{"formula": "ZnPdPr(101̄0) slab", "sg": "P6̄2m, #189", "case": "top layer Pr, then Pd", "xc": "r²SCAN", "outer atoms move out from slab middle (Pr) [Å]": -0.18}